Simulation summary

H interstitial near the amorphous La2O3/amorphous SiO2 interface, 1.6 Å into the amorphous La2O3 from interface 2, bonded to 1 La + 1 O at charge +1, bonded to 4 La at charge -1 by TASK (remark: one site in one model; includes a wider rearrangement of the stack; not converged with the cell's size; its depth differs with its charge; the same calculation in HSE06 missed its lab check) → (+1/-1) charge transition level above the a-La2O3 VBM 2.74 eV